With r2SCAN, we obtain for crystalline MoRu on amorphous Al2O3 with 4.5 O/nm² between them (remark: a learned potential made the glass) a work function Φ of the detached electrode of 5.123 eV and a W_sep (unrelaxed) of 1.705 J/m².
Calculations on P-4m2 InGaAs2(112) [zincblende (110)] on P-4m2 AlGaAs2(112) [zincblende (110)], fit 2 with r²SCAN+rVV10 with dielectric-dependent hybrid r²SCAN band edges (remark: not checked against measurements) yield a valence-band edge of InGaAs₂ above that of AlGaAs₂ of 0.44 eV and a conduction-band edge of InGaAs₂ above that of AlGaAs₂ of -0.83 eV.
With r²SCAN with HSE06 band edges, we obtain for the VIr₃/Ge(001) metal-semiconductor junction (remark: this method failed its lab check) a ΦBn of 0.62 eV and a ΦBp of 0.03 eV.
Calculations on WS₂ monolayer on a Pd(100) electrode with r²SCAN+rVV10 yield a Wad (unrelaxed) of 1.506 J/m², an interlayer distance of 2.237 angstrom, a work function Φ of the contact of 5.162 eV and a vacuum-level shift ΔE_vac upon sheet adsorption of -0.280 eV.
Calculations on a film of Bi(011̄2) on ZnF₂(100) with r²SCAN+rVV10 (remark: this method failed a lab check: work of separation) yield a work of interfacial separation of 0.31 J/m².
With r²SCAN+rVV10, we obtain for a film of ScPt(110) on HfRu(110) a work of interfacial separation of 4.04 J/m², a closest atomic contact across the interface of 2.76 angstrom and a contact potential across the interface of -0.79 eV.
Calculations on Nb₄N₅(100) on a Zn₂V₂O₇(111) substrate with r²SCAN+rVV10 with HSE06 band edges (remark: this method failed a lab check: a barrier's change between two metals on one substrate) yield a ΦBn of 0.35 eV and a ΦBp of 3.10 eV.
Calculations on P6222 TaGe2(0001) on R-3c Ga2O3(0001) with r²SCAN+rVV10 with HSE06 band edges (remark: this method failed a lab check: a barrier's change between two metals on one substrate) yield a ΦBn of 1.04 eV and a ΦBp of 3.59 eV.